Q: What does HSE06 on r2SCAN+rVV10 geometries give for a freestanding (010)-oriented monoclinic ZrO2 (P21/c) thin film with a thickness of 6 cation layers (surface oxygen replaced by fluorine (2 F per O), 2 O exchanged per side per 27 Å²) (remark: not checked against measurements; the k-mesh can miss a band edge)?
A: The electron affinity (from the bulk band edge, mean of both faces) is 4.65 eV.